Simulation summary

Within r2SCAN, interstitial H at the coincidence interface of Al-terminated θ-CuAl2(001) with O-terminated α-quartz SiO2(0001) (solute at the most stable interstitial site, one per 1.08 nm², 3:5 coincidence cell, 15° rotation, SiO2 strained by 3.5% and -0.4%) (remark: not checked against measurements; an idealized interface, with no sites tried inside the SiO2; the partner has distorted) is found to have a segregation energy from an interstitial site in bulk CuAl2 (negative if bound) of -0.73 eV.

The F_{O}–B_{Si} center in alpha-quartz silica (charge 0, C1 symmetry, atom: the defect's F, with 1 Si as neighbours) was studied in r2SCAN, where its single-atom (Einstein) wavenumber (stiffest axis, with all other atoms held) equals 714 cm-1, its single-atom (Einstein) wavenumber (middle axis, with all other atoms held) equals 245 cm-1 and its single-atom (Einstein) wavenumber (softest axis, with all other atoms held) equals 219 cm-1.

the gas-phase dissociative electron attachment e⁻ + ZrCl3(NEt2) → ZrCl3 + NEt2⁻ was studied in PBE0-D3(BJ)//ωB97X-D3(BJ) (remark: not checked against measurements), where its thermochemical threshold energy at 0 K equals 3.20 eV.

Within r2SCAN with semicore states, an O atom (bonded to 1 In and 3 Zn at 1.94 to 2.18 Å) in amorphous phase of In-Ga-Zn-O with 1:1:4 cation stoichiometry (quenched structure 3, no defects) (remark: such values missed their lab check; a learned potential made the glass) is found to have a quadrupole coupling C_Q of ¹⁷O of 2.26 MHz.